First-principles data

With DFT-r2SCAN, we obtain for a (101) slab of tetragonal V$_{2}$Pt (space group I4/mmm) (thickness t = 12.9 Å) a nearest-neighbor distance averaged over all atoms of 2.537 Å, a height difference between the highest and lowest nuclei in the film of 11.35 Å and a shortest interatomic distance of 2.378 Å. With DFT-r2SCAN, we obtain for the (010) surface of MgIn3Sn2 (space group Cmmm) (7.1 Å film) a nearest-neighbor distance averaged over all atoms of 3.199 Å, a height difference between the highest and lowest nuclei in the film of 5.018 Å and a shortest interatomic distance of 3.122 Å. Calculations on a (100)-oriented film of hafnium digermanide (roughly 8 Å in thickness, outermost Ge sites occupied by Sn) with DFT-PBEsol yield a nearest-neighbor distance averaged over all atoms of 2.711 Å, a thickness excluding van der Waals radii of 6.880 Å and a nearest-neighbor distance between a substituted site and the rest of the film of 3.062 Å. Calculations on a (110) slab of tetragonal ordered IrIn$_{0.2}$Ga$_{0.8}$ (space group P4/mmm) (thickness t = 6.3 Å) with DFT-r2SCAN yield a nearest-neighbor distance averaged over all atoms of 2.584 Å, a height difference between the highest and lowest nuclei in the film of 4.685 Å and a shortest interatomic distance of 2.480 Å. Calculations on the (100) surface of MnFe3 (space group I4/mmm) (5.1 Å film) with DFT-PBEsol (remark: doubtful) yield a nearest-neighbor distance averaged over all atoms of 2.421 Å, a height difference between the highest and lowest nuclei in the film of 3.955 Å and a shortest interatomic distance of 2.378 Å. With DFT-r2SCAN, we obtain for the (100) surface of CrB-type VB (space group Cmcm) (7.5 Å film) a nearest-neighbor distance averaged over all atoms of 1.961 Å, a height difference between the highest and lowest nuclei in the film of 5.895 Å and a shortest interatomic distance of 1.719 Å. Calculations on a (010) slab of orthorhombic Au$_{3}$In$_{2}$Bi (space group Cmcm) (thickness t = 3.8 Å) with DFT-PBEsol yield a nearest-neighbor distance averaged over all atoms of 2.727 Å, a height difference between the highest and lowest nuclei in the film of 2.310 Å and a shortest interatomic distance of 2.707 Å. Calculations on a (100) slab of orthorhombic Pd$_{3}$Se$_{2}$ (space group Cmcm) (thickness t = 3.6 Å) with DFT-r2SCAN yield a nearest-neighbor distance averaged over all atoms of 2.392 Å, a height difference between the highest and lowest nuclei in the film of 4.362 Å and a shortest interatomic distance of 2.374 Å. Calculations on a (0001) slab of hexagonal plutonium(III) chloride (space group P6$_{3}$/m) (thickness t = 8.3 Å) with DFT-PBEsol yield a nearest-neighbor distance averaged over all atoms of 2.700 Å, a height difference between the highest and lowest nuclei in the film of 9.623 Å and a shortest interatomic distance of 2.700 Å. With r²SCAN+rVV10, we obtain for a 2D sheet of rhombohedral platinum(IV) selenide (space group R$\bar{3}$m) (3-layer slab) a nearest-neighbor distance averaged over all atoms of 2.508 Å, a thickness excluding van der Waals radii of 13.80 Å and a mean layer spacing of 5.580 Å. With DFT-PBEsol, we obtain for a (100) slab of tetragonal Mg$_{2}$LaSnGe (space group I4mm) (thickness t = 13.2 Å) a nearest-neighbor distance averaged over all atoms of 2.819 Å, a height difference between the highest and lowest nuclei in the film of 11.64 Å and a shortest interatomic distance of 2.644 Å. With DFT-r2SCAN, we obtain for a (010) slab of monoclinic TiAlNb$_{2}$C$_{4}$ (space group C2/m) (thickness t = 4.6 Å) a nearest-neighbor distance averaged over all atoms of 2.134 Å, a height difference between the highest and lowest nuclei in the film of 3.151 Å and a shortest interatomic distance of 2.049 Å.